Computed values

Compound & Space group & Functional & Remark & Enthalpy of mixing ΔH$_{mix}$ from the Cm end members In$_5$As$_2$Sb$_3$ and Al$_5$As$_2$Sb$_3$ [meV atom⁻¹] \\
\hline
Al$_3$As$_2$In$_2$Sb$_3$ & Cm, no. 8 & CAM-B3LYP & doubtful: it includes the strain energy of another functional's geometry & 22.84 \\
AlIn4As2Sb3 & Cm & r²SCAN & - & 3.757 \\